Calculated properties

1. ZrScFePd in I4/mmm: HSE06 hybrid DFT net magnetic moment μ 0.44 μB per atom
2. CaMg5Bi4 in P-3m1: rSCAN formation energy from the elements -0.49 eV/atom
3. CaTi2Ga4 in I4/mmm: PBEsol+DMFT largest paramagnetic-state d-shell local moment at long times 0.345 μB, largest instantaneous d-shell magnetic moment 1.677 μB, quasi-particle mass in units of the bare band mass 1.220
4. Gd6TeO12 in R-3: HSE06 hybrid DFT lowest optical-branch frequency at the BZ center (negative for an imaginary mode) 87.41 1/cm